Computed values

* an O vacancy near the interface of orthorhombic Hf0.5Zr0.5O2(100) on amorphous SiO2, 5.9 Å into the orthorhombic Hf0.5Zr0.5O2 from interface 1: r²SCAN (remark: one site in one model; shallow levels aren't counted) stable charge with the Fermi level at the VBM of orthorhombic Hf0.5Zr0.5O2 2 e, stable charge with the Fermi level at the CBM of orthorhombic Hf0.5Zr0.5O2 -2 e
* an O vacancy with 2 La in place of Hf and Zr beside it near the interface of orthorhombic Hf0.5Zr0.5O2(100) on amorphous Al2O3, 0.0 Å into the amorphous Al2O3 from interface 1: TASK (remark: one site in one model; shallow levels aren't counted) stable charge with the Fermi level at the VBM of orthorhombic Hf0.5Zr0.5O2 0.00 e, stable charge with the Fermi level at the CBM of orthorhombic Hf0.5Zr0.5O2 -2 e